[DFT (r2SCAN)] an N vacancy with added 2 H near the interface of Al2O3 on GaN(0001), 4.1 Å into the GaN from interface 1, the Ga face, (0001), of GaN against Al2O3 (remark: one site in one model; not checked against measurements): binding energy (positive if bound) relative to 2 separate atoms of interstitial H 5.1 Å into the GaN (Fermi level at the VBM of GaN) = 0.13 eV, binding energy (positive if bound) relative to 2 separate atoms of interstitial H 5.1 Å into the GaN (Fermi level at mid-gap of GaN) = 1.90 eV, binding energy (positive if bound) relative to 2 separate atoms of interstitial H 5.1 Å into the GaN (Fermi level at the CBM of GaN) = 3.74 eV